At the r2SCAN ΔSCF on r2SCAN+rVV10 geometries level, a surface Ga atom (bonded to 4 O, and to O of the adsorbate; 1.6 Å below the adsorbate-free surface's top heavy atom) beside reacted H2O (split into OH (on Ga and In) and H (on O)) on bare amorphous InGaZnO$_{4}$ substrate (θ = 0.86 nm⁻²) (remark: its lab check passed, but had no case like this; one small patch, and a learned potential made the glass; its calibration, in a metal, may not carry over; other products may be lower) shows a core-level Ga 2p3/2 binding energy (from the vacuum level of the adsorbate-free surface, calibrated to one measured line) of 1124.04 eV.

According to PBEsol ΔSCF on r2SCAN+rVV10 geometries, a surface Ga atom (bonded to 3 As, and to O of the adsorbate; 0.5 Å below the adsorbate-free surface's top heavy atom) beside intact adsorbed EtOH on clean (110) surface of GaAs (θ = 0.74 nm⁻²) (remark: its lab check passed, but had no case like this; its calibration, in a metal, may not carry over) has a core-level Ga 2p3/2 binding energy (from the vacuum level of the adsorbate-free surface, calibrated to one measured line) of 1121.82 eV.